DFT results

* CH2C(C)CH adsorbed on Al/Ru-terminated RuAl(110): rev-vdW-DF2 net Bader charge on the adsorbate -1.46 e, work function change on adsorption (one adsorbate per 1.01 nm²) -0.30 eV, highest harmonic wavenumber of the adsorbate 3090 cm-1
* NH-precovered Ru(0001) (9.8 NH per nm²) with adsorbed H2, slab cell with a surface area of 1.02 nm²: rev-vdW-DF2 net Bader charge on the adsorbate -0.01 e, work function change on adsorption 0.04 eV, highest harmonic wavenumber of the adsorbate 4196 cm-1
* CH2OH adsorbed on Mo(321) precovered with 1.2 C6H6 per nm², 1.67 nm² cell: rev-vdW-DF2 net Bader charge on the adsorbate -0.48 e, work function change on adsorption -0.07 eV, highest harmonic wavenumber of the adsorbate 3141 cm-1
* CH2OH adsorbate on Ir(111) precovered with acetylacetonate (acac) at an areal density of 3.1 nm⁻², 1.61 nm² cell, acac: acetylacetonate: rev-vdW-DF2 (remark: the layer has a lower arrangement that the search missed; the search may have missed a lower arrangement of the layer) net Bader charge on the adsorbate -0.09 e, work function change on adsorption 0.20 eV, highest harmonic wavenumber of the adsorbate 3373 cm-1